Calculated properties

1. polar orthorhombic (Pca21) HfO2 with Ce on 6.25% of the cation sites, (111) film at +2% biaxial strain, one quasi-random Hf30Ce2O64 cell, single domain, axis 1 the long one and 3 along the polarization as counted from fluorite: r2SCAN+rVV10 (remark: not checked against measurements) piezoelectric constant e33 -1.46 C/m2, piezoelectric constant e31 -2.43 C/m2, piezoelectric constant e32 -1.65 C/m2, piezoelectric constant e15 -0.39 C/m2, piezoelectric constant e24 0.63 C/m2
2. Zn-Nb co-doped wurtzite GaN with 25% Zn and 12.5% Nb on the cation sites, stress-free, one quasi-random Ga30Zn12Nb6N48 cell, single domain: HSE06 (remark: not checked against measurements) piezoelectric constant e33 0.96 C/m2, piezoelectric constant e31 -0.32 C/m2, piezoelectric constant e15 -0.18 C/m2, e31,f -0.65 C/m2
3. Pca2₁ Hf0.5Zr0.5O2 with 12.5% Gd on cation sites, compensated by vacancies on 3.12% of O sites, (001) film at 0% biaxial strain, one quasi-random Hf14Zr14Gd4O62 cell, single domain, axis 1 the long one and 3 along the polarization as counted from fluorite: r2SCAN (remark: not checked against measurements) piezoelectric constant e33 -0.71 C/m2, piezoelectric constant e31 -0.48 C/m2, piezoelectric constant e32 -1.13 C/m2, piezoelectric constant e15 0.11 C/m2, piezoelectric constant e24 0.66 C/m2
4. wurtzite Al0.67Sc0.33N with Zn on 4.17% of the cation sites and Si on 4.17% of the cation sites, stress-free, one quasi-random Al28Sc16Si2Zn2N48 cell, single domain: r2SCAN+rVV10 (remark: not checked against measurements) piezoelectric constant e33 2.48 C/m2, piezoelectric constant e31 -0.72 C/m2, piezoelectric constant e15 -0.26 C/m2, e31,f -2.30 C/m2
5. GaN (wurtzite), Er content 8.33% of cation sites, stress-free, one quasi-random Ga44Er4N48 cell, single domain: r2SCAN (remark: not checked against measurements) piezoelectric constant e33 1.01 C/m2, piezoelectric constant e31 -0.46 C/m2, piezoelectric constant e15 -0.28 C/m2, e31,f -0.78 C/m2
6. wurtzite-type Zn0.67Mg0.33O containing Ce at 2.08% of cation sites and charge-balancing cation vacancies at 2.08% of cation sites, stress-free, one quasi-random Zn30Mg16CeO48 cell, single domain: LDA (remark: not checked against measurements) piezoelectric constant e33 1.57 C/m2, piezoelectric constant e31 -0.49 C/m2, piezoelectric constant e15 -0.37 C/m2, e31,f -1.30 C/m2
7. AlN (wurtzite), La content 8.33% of cation sites, (0001) film at +3% biaxial strain, one quasi-random Al44La4N48 cell, single domain: PBEsol (remark: not checked against measurements) piezoelectric constant e33 2.34 C/m2, piezoelectric constant e31 -0.50 C/m2, piezoelectric constant e15 -0.25 C/m2, e31,f -1.51 C/m2
8. La-substituted polar orthorhombic ZrO2 with La on 6.25% of cation sites, having compensating vacancies on 1.56% and uncompensated vacancies on 3.12% of its O sites, stress-free, one quasi-random Zr30La2O61 cell, single domain, axis 1 the long one and 3 along the polarization as counted from fluorite: r2SCAN+rVV10 (remark: not checked against measurements; the gap is narrow, which makes responses unsure) piezoelectric constant e33 -1.86 C/m2, piezoelectric constant e31 -1.42 C/m2, piezoelectric constant e32 -1.88 C/m2, piezoelectric constant e15 -0.21 C/m2, piezoelectric constant e24 0.60 C/m2
9. GaN (wurtzite), Sc content 41.7% of cation sites, stress-free, one quasi-random Ga28Sc20N48 cell, single domain: PBEsol (remark: not checked against measurements) piezoelectric constant e33 1.96 C/m2, piezoelectric constant e31 -0.56 C/m2, piezoelectric constant e15 -0.24 C/m2, e31,f -1.84 C/m2
10. polar orthorhombic (Pca21) Hf0.5Zr0.5O2 with Ge on 9.38% of the cation sites, stress-free, one quasi-random Zr15Hf14Ge3O64 cell, single domain, axis 1 the long one and 3 along the polarization as counted from fluorite: r2SCAN+rVV10 (remark: not checked against measurements) piezoelectric constant e33 -1.96 C/m2, piezoelectric constant e31 -2.63 C/m2, piezoelectric constant e32 -1.81 C/m2, piezoelectric constant e15 -0.50 C/m2, piezoelectric constant e24 1.05 C/m2
11. ZrO2 in the polar orthorhombic phase (space group Pca2_1, No. 29) with uncompensated V_O on 3.12% of O sites, (001) film at 0% biaxial strain, Zr32O62 cell, single domain, axis 1 the long one and 3 along the polarization as counted from fluorite: r2SCAN+rVV10 (remark: not checked against measurements) piezoelectric constant e33 -2.03 C/m2, piezoelectric constant e31 -1.49 C/m2, piezoelectric constant e32 -1.84 C/m2, piezoelectric constant e15 -0.23 C/m2, piezoelectric constant e24 0.71 C/m2
12. Mg-Si co-doped wurtzite GaN with 25% Mg and 25% Si on the cation sites, stress-free, one quasi-random Ga24Mg12Si12N48 cell, single domain: LDA (remark: not checked against measurements) piezoelectric constant e33 1.15 C/m2, piezoelectric constant e31 -0.49 C/m2, piezoelectric constant e15 -0.31 C/m2, e31,f -0.83 C/m2